Computed values

| compound | symmetry | case | method | remark | result |
|---|---|---|---|---|---|
| La2Ir2Ni | C2/m | - | PBEsol | - | DOS near EF (about ±0.4 eV) 0.663 states/eV per atom |
| Ba2MoO4 | I4/mmm | neutral O vacancy (V(O)) (next to 2 Mo), 35-site supercell | PBEsol | - | DOS near EF (about ±0.4 eV) 0.471 states/eV per atom |
| Ta4NbMo3 | Pmmm | neutral O interstitial defect (O(i)), 32-site supercell | HSE06 | - | DOS near EF (about ±0.4 eV) 0.652 states/eV per atom |
| ZrCoGe | Cmc2_1 | - | HSE06 | doubtful: the cell isn't fully relaxed | DOS near EF (about ±0.4 eV) 0.633 states/eV per atom |
| PdTl2 | I4/mcm | Li atom occupying a Pd lattice site (Li(Pd)), 1 out of 8 | BEEF-vdW | - | DOS near EF (about ±0.4 eV) 0.418 states/eV per atom |
| HfTiAl4 | F-43m | neutral antisite Ti on the Hf sublattice (Ti(Hf)), 48-site supercell | r2SCAN+SOC | - | DOS near EF (about ±0.4 eV) 0.382 states/eV per atom |
| Cu4O3 | I4_1/amd | Ge atom occupying an O lattice site (Ge(O)) (site 2 of 2), 16.7% Ge substitution | PBEsol | - | DOS near EF (about ±0.4 eV) 0.387 states/eV per atom; total magnetic moment per cell 0.000 Bohr magnetons; largest on-site spin moment 0.000 Bohr magnetons |
| Sc2C | P-3m1 | Ag atom occupying a Sc lattice site (Ag(Sc)), 5.56% Ag substitution | r2SCAN+SOC | - | DOS near EF (about ±0.4 eV) 0.635 states/eV per atom |
| Y4RuPt3 | P4/mmm | neutral antisite Ru on the Y sublattice (Ru(Y)) (14-fold site), 32-site supercell | r2SCAN+SOC | - | DOS near EF (about ±0.4 eV) 0.615 states/eV per atom |
| BaRuPtO6 | P312 | neutral O self-interstitial (O(i)), 27-site supercell | PBEsol | - | DOS near EF (about ±0.4 eV) 0.453 states/eV per atom; spin polarisation near the Fermi level 32.28 %; total magnetic moment per cell 5.946 Bohr magnetons; largest on-site spin moment 1.200 Bohr magnetons |
| IrRh6Zn | P4/mmm | Cu atom occupying a Rh lattice site (Cu(Rh)) (next to 4 Ir and 8 Rh), 1 out of 24 | HSE06 | - | DOS near EF (about ±0.4 eV) 0.602 states/eV per atom |
| ZrRuP | P31m | - | SCAN | - | DOS near EF (about ±0.4 eV) 0.477 states/eV per atom |
| La3TiPd12 | P4/mmm | Sr substituting for La (site 1 of 2), 1 in 6 | PBEsol | - | DOS near EF (about ±0.4 eV) 0.392 states/eV per atom |
| Ti2GeN | P6_3/mmc | Nb atom occupying a Ti lattice site (Nb(Ti)), 1 out of 16 | r2SCAN | - | DOS near EF (about ±0.4 eV) 0.528 states/eV per atom |
| η-Ti4Cu2O | - | Sn atom occupying a Ti lattice site (Sn(Ti)) (16-fold site), 1 out of 16 | r2SCAN | - | DOS near EF (about ±0.4 eV) 0.649 states/eV per atom; spin polarisation near the Fermi level -4.46 %; total magnetic moment per cell 1.089 Bohr magnetons; largest on-site spin moment 0.478 Bohr magnetons |
| La3IrO7 | Cmcm | Rh substituting for Ir, 1 in 4 | optPBE-vdW | - | DOS near EF (about ±0.4 eV) 0.384 states/eV per atom; spin polarisation near the Fermi level -41.36 %; total magnetic moment per cell 7.931 Bohr magnetons; largest on-site spin moment 1.203 Bohr magnetons |